Computed values

According to r2SCAN+rVV10, SiMe3(NMe2) adsorbed on α-cristobalite SiO2(101) with 4.9 OCH3 per nm² (coverage 0.61 per nm², intact) (remark: at best metastable, as a reacted form is lower in r2SCAN+rVV10) has a minimum nonbonded C(ads)···H(surf) distance of 2.56 Å and a maximum change in C–H bond length upon adsorption of 0.013 Å.